{"compound": "α-cristobalite SiO2(101) with 4.9 single silanols per nm²", "system": "etch step (*O)SiF3 + HF(g) → *OH + SiF4(g) (HF breaking the last Si-O back bond, with a neighbouring group of the surface as the proton's relay; once the site has reacted with 2 HF), 1.63 nm² cell", "method": "transition-state theory on ωB97M-V//r²SCAN+rVV10", "remark": "r2SCAN+rVV10 missed its lab check on barriers", "common logarithm of the reaction frequency per free site in s⁻¹ at 250 °C, gas supplied at 1 Torr": -10.1, "common logarithm of the reaction frequency per free site in s⁻¹ at 600 °C, gas supplied at 1 Torr": -5.9, "log10 of the rate coefficient in s⁻¹ for crossing the activation barrier from the adsorbed state, 25 °C": -18.1, "log10 of the rate coefficient in s⁻¹ for crossing the activation barrier from the adsorbed state, 250 °C": -5.9, "log10 of the rate coefficient in s⁻¹ for crossing the activation barrier from the adsorbed state, 600 °C": 0.5}